Simulation summary

P penetration TS at NbSi2(10-12) (Si-terminated), 1.0 P atoms/nm², between its most stable site up to 2.15 Å deep and that 2.15 to 4.3 Å deep
functional: rev-vdW-DF2
remark: the saddle leads to a state with a displaced host atom
maximal displacement magnitude among host atoms: 2.96 Å
host-lattice strain energy: 4.37 eV

transition state for diffusion of F into the Al-terminated θ-CuAl2(001) surface, the most weakly bound atom of an adsorbed layer of 9.6 F atoms/nm² (7 per cell), with the others left on the surface, between its most stable site on the surface and that up to 2.15 Å deep
functional: rev-vdW-DF2
remark: the layer reconstructs the surface, and other reconstructions may be lower; a whole plane shifted sideways, so it may depend on the slab's size; the saddle leads to a state with a displaced host atom
maximum displacement d_max of any host atom in response to all F in the supercell: 2.34 Å
substrate distortion energy E_dist per cell from all fluorine atoms combined: 3.58 eV